Calculated properties

Crystal & System & Method & Remark & Result \\
\hline
ScNiBi(110) [F-43m] on top of BN(0001) [P63/mmc] & - & r2SCAN+rVV10 & - & work of separation (WoS) 0.34 J m⁻²; minimum atom–atom distance between film and substrate 3.50 Å; potential step due to the interface dipole 0.59 eV \\
Ge_Si at the C49-TiSi2(010)/Si(001) interface & 1.69·10¹⁴ at./cm² & HSE06 & an idealized interface; the same calculation in r2SCAN failed its lab check & n-type Schottky barrier ΦBn 0.54 eV; p-type Schottky barrier height 0.61 eV \\
Pnma BaBr2(100) on P213 FeSi(100) & - & r2SCAN+rVV10 & - & work of separation (WoS) 0.71 J m⁻²; minimum atom–atom distance between film and substrate 2.44 Å; potential step due to the interface dipole 0.17 eV \\
HfO2(210) [Pca21] on top of AlPO4(10-10) [P3121] & - & r2SCAN+rVV10 & - & work of separation (WoS) 1.50 J m⁻²; minimum atom–atom distance between film and substrate 1.70 Å; potential step due to the interface dipole -1.18 eV \\